{"formula": "interstitial H near SiO2 on Si-strained Si0.75Ge0.25(001)", "case": "8.3 Å into the Si0.75Ge0.25 from interface 1, bonded to 1 Ge + 1 Si at charge +1, bonded to 1 Si at charge -1", "xc": "HISS", "remark": "one site in one model; the same calculation in HSE06 missed its lab check", "energy of the +1/-1 transition level relative to the valence-band edge of Si0.75Ge0.25 [eV]": 0.71}